Calculated properties

At the r²SCAN level, orthorhombic AgLa<sub>4</sub>N (space group Pmmn) shows an interband part of Im ε(ω) at a photon energy of 0.5 eV of 67, an interband part of Im ε(ω) at a photon energy of 0.75 eV of 40, an interband part of Im ε(ω) at a photon energy of 1 eV of 27, an interband part of Im ε(ω) at a photon energy of 1.25 eV of 23, an interband part of Im ε(ω) at a photon energy of 1.5 eV of 17 and an interband part of Im ε(ω) at a photon energy of 2 eV of 13.
At the r²SCAN shifted to the HSE06 gap level, tetragonal Ag<sub>2</sub>LiO<sub>4</sub>P (space group I-4) shows a refractive index for 589 nm light polarised normal to the c axis of 1.86 and a refractive index n in the crystallographic c direction at λ = 589 nm of 1.85.